r²SCAN+rVV10 predicts that TiNbSiGe [Pmm2] (+1% biaxial strain in the (001) plane) has an electronic DOS in a window of about ±0.2 eV centered on the Fermi energy of 0.501 states/eV per atom.
DFT (PBEsol) gives ordered Ti$_{0.5}$Hf$_{0.5}$ [Pmm2] an electronic DOS in a window of about ±0.2 eV centered on the Fermi energy of 0.898 states/eV per atom.
DFT (PBEsol) gives Mn2NiO3 [P-3m1] an electronic DOS in a window of about ±0.2 eV centered on the Fermi energy of 1.040 states/eV per atom, a spin polarisation near the Fermi level of -31.12 % and a largest local magnetic moment (spin contribution) of 4.112 μ_B.
PW91 gives RuCuAl$_4$ [I422] (+1% uniaxial strain along [110], other dimensions held) an electronic DOS in a window of about ±0.2 eV centered on the Fermi energy of 0.515 states/eV per atom.
DFT (PBE) gives ordered PtNiGe$_{0.5}$Si$_{1.5}$ [Pm] (+2% biaxial strain in the (010) plane, other dimensions held) an electronic DOS in a window of about ±0.2 eV centered on the Fermi energy of 0.365 states/eV per atom, a strain energy E$_s$ of 11.43 meV per atom and a mean in-plane stress σ$_∥$ (positive = tensile) of 6.271 GPa.
r²SCAN+rVV10 gives cubic Laves phase SrPd$_2$ [Fd$\bar{3}$m] an electronic DOS in a window of about ±0.2 eV centered on the Fermi energy of 0.381 states/eV per atom.
DFT (PBE) predicts that Sr4In2PN [Amm2] (+2% uniaxial strain along [100]) (remark: doubtful: the average over energy may be far from the value at the Fermi level itself, and can even change the other way) has an electronic DOS in a window of about ±0.2 eV centered on the Fermi energy of 0.513 states/eV per atom.
DFT (PBEsol) predicts that CoIr3Ge2Si2 [P4mm] has an electronic DOS in a window of about ±0.2 eV centered on the Fermi energy of 0.818 states/eV per atom, a spin polarisation near the Fermi level of -24.05 % and a largest local magnetic moment (spin contribution) of 0.644 μ_B.
DFT-LDA gives Cu$_2$ZrBi$_2$ [P$\bar{3}$m1] an electronic DOS in a window of about ±0.2 eV centered on the Fermi energy of 0.407 states/eV per atom.
DFT (PBE) gives LuCoMnO4 [R3m] (-1.5% biaxial strain in the (0001) plane) (remark: doubtful) an electronic DOS in a window of about ±0.2 eV centered on the Fermi energy of 0.164 states/eV per atom and a spin polarisation near the Fermi level of -58.50 %.
r²SCAN+rVV10 predicts that 1T-TaSe$_2$ (-4.5% biaxial strain in the (0001) plane, other dimensions held) has an electronic DOS in a window of about ±0.2 eV centered on the Fermi energy of 0.425 states/eV per atom, an average band velocity magnitude at E$_F$ of 6.555 10⁵ m/s, a strain energy E$_s$ of 54.31 meV per atom and a mean in-plane stress σ$_∥$ (positive = tensile) of -9.432 GPa.
DFT (r2SCAN) gives MgPb [P63/mmc] an electronic DOS in a window of about ±0.2 eV centered on the Fermi energy of 0.499 states/eV per atom and an average band velocity magnitude at E$_F$ of 8.392 10⁵ m/s.
LAK gives TiWCP [P$\bar{6}$m2] (+1% uniaxial strain along [0001], other dimensions held) an electronic DOS in a window of about ±0.2 eV centered on the Fermi energy of 0.391 states/eV per atom.
DFT-LDA predicts that ordered Sn$_{1.5}$Si$_{0.5}$Pb [P3m1] (on the lattice of Sn3Ge2Si) has an electronic DOS in a window of about ±0.2 eV centered on the Fermi energy of 0.071 states/eV per atom.
DFT (r2SCAN) predicts that Pd$_3$Ir [C2/c] has an electronic DOS in a window of about ±0.2 eV centered on the Fermi energy of 1.417 states/eV per atom.
DFT (r2SCAN) predicts that Ti$_2$WVSi$_4$ [Pmmm] has an electronic DOS in a window of about ±0.2 eV centered on the Fermi energy of 0.497 states/eV per atom.
DFT (PBEsol) predicts that P$_2$O$_2$S [I4/mmm] (remark: doubtful) has an electronic DOS in a window of about ±0.2 eV centered on the Fermi energy of 0.063 states/eV per atom.
DFT (r2SCAN) predicts that Hf$_2$VCo [P4/mmm] has an electronic DOS in a window of about ±0.2 eV centered on the Fermi energy of 1.021 states/eV per atom and an average band velocity magnitude at E$_F$ of 3.253 10⁵ m/s.
LAK gives RuNiGeSi [P4mm] an electronic DOS in a window of about ±0.2 eV centered on the Fermi energy of 0.320 states/eV per atom.
DFT (r2SCAN) predicts that NiAl [C2/m] (-1% biaxial strain in the (010) plane) has an electronic DOS in a window of about ±0.2 eV centered on the Fermi energy of 0.480 states/eV per atom, a strain energy E$_s$ of 2.220 meV per atom and a mean in-plane stress σ$_∥$ (positive = tensile) of -2.844 GPa.
PW91 gives a 2D sheet of TaMoS$_2$Se$_2$ an electronic DOS in a window of about ±0.2 eV centered on the Fermi energy of 0.511 states/eV per atom.
DFT-LDA gives MnFePd$_6$ [P4/mmm] an electronic DOS in a window of about ±0.2 eV centered on the Fermi energy of 0.730 states/eV per atom, a spin polarisation near the Fermi level of -10.53 % and a largest local magnetic moment (spin contribution) of 3.905 μ_B.
rev-vdW-DF2 predicts that WReSe$_2$Te$_2$ [P3m1] has an electronic DOS in a window of about ±0.2 eV centered on the Fermi energy of 0.609 states/eV per atom.
WC gives HfNb3Si3Ge [Pm] (+1% uniaxial strain along [010], other dimensions held) an electronic DOS in a window of about ±0.2 eV centered on the Fermi energy of 0.583 states/eV per atom.
vdW-DF-cx predicts that CdGa$_2$PbO$_6$ [P$\bar{3}$m1] (on the lattice of CdGa2SnO6) has an electronic DOS in a window of about ±0.2 eV centered on the Fermi energy of 0.184 states/eV per atom.
TPSS gives KHgAs [P6$_3$mc] (on the lattice of KSnAs) (remark: doubtful) an electronic DOS in a window of about ±0.2 eV centered on the Fermi energy of 0.450 states/eV per atom.
DFT (r2SCAN) predicts that BaCu2PAs [I4mm] has an electronic DOS in a window of about ±0.2 eV centered on the Fermi energy of 0.453 states/eV per atom.
SCAN predicts that TiTaCo$_3$Al$_3$ [R$\bar{3}$m] has an electronic DOS in a window of about ±0.2 eV centered on the Fermi energy of 0.407 states/eV per atom.
optB88-vdW predicts that TaW [Cmme] has an electronic DOS in a window of about ±0.2 eV centered on the Fermi energy of 0.695 states/eV per atom and an average band velocity magnitude at E$_F$ of 5.803 10⁵ m/s.
DFT-LDA predicts that MnCoSn$_2$ [Fm$\bar{3}$m] (-2.4% biaxial strain in the (111) plane) (remark: not the ground state) has an electronic DOS in a window of about ±0.2 eV centered on the Fermi energy of 0.949 states/eV per atom, an average band velocity magnitude at E$_F$ of 1.952 10⁵ m/s and a largest local magnetic moment (spin contribution) of 0.000 μ_B.
RPBE predicts that PtPb$_3$Se$_3$Te [P4/mmm] has an electronic DOS in a window of about ±0.2 eV centered on the Fermi energy of 0.379 states/eV per atom.
rev-vdW-DF2 predicts that ordered Ba$_{0.5}$Sr$_{0.5}$RuO$_3$ [Imm2] (at 5 GPa) has an electronic DOS in a window of about ±0.2 eV centered on the Fermi energy of 0.529 states/eV per atom, a spin polarisation near the Fermi level of -3.74 % and a largest local magnetic moment (spin contribution) of 1.106 μ_B.